Computed values

crystal & space group & case & theory & calculated widest gap near the Fermi level [eV] & calculated gap between filled and empty levels [eV] \\
\hline
Sc3In3AlN7 & R3m & Y substituting for Sc (site 1 of 3), 1 in 9 & HSE & 2.221 & 2.221 \\